According to TASK, C_O + H near the interface of amorphous SiO2 on amorphous InGaZnO4 (d_int = 1.2 Å (in a-SiO2, from interface #1)) (remark: one site in one model; a metastable level in HSE06; the passivant doesn't stay bonded at the defect; the defect moves or rebonds away from this site; a nearby site is lower; a lower state of another sort isn't counted; includes a wider rearrangement of the stack; an unsure charge correction; the same calculation in HSE06 missed its lab check) has a thermodynamic transition level ε(+4/+3) relative to the valence band maximum of amorphous InGaZnO4 of 1.52 eV.